| formula | space group | method | remark | magnetic moment [μB/atom] |
|---|---|---|---|---|
| Ni₃Th₇ | P6₃mc | DFT (r2SCAN) | - | 0.00 |
| Li3Zn | I4/mmm | r2SCAN+rVV10 | - | 0.00 |
| Zr₃CN₂ | P-3m1 | DFT (r2SCAN) | - | 0.00 |
| SrZrGeO5 | C2/c | hybrid DFT (HSE06) | - | 0.00 |
| AuTmGe | P6₃mc | DFT (r2SCAN) | 4f moments left out | 0.00 |
| Ti₂In₆O₁₃ | R-3 | DFT (r2SCAN) | - | 0.00 |
| Mg2SnO4 | P-3m1 | DFT (r2SCAN) | - | 0.00 |
| magnesium tantalate | Pnma | HSEsol | - | 0.00 |
| ZrY₂O₅ | P2₁/c | DFT (r2SCAN) | - | 0.00 |
| RbAgHfTe3 | P21/m | DFT (r2SCAN) | - | 0.00 |
| Ca₃Na₂I₈ | R-3m | hybrid DFT (HSE06) | - | 0.00 |
| Sr₅P₈ | C2/m | DFT (r2SCAN) | - | 0.00 |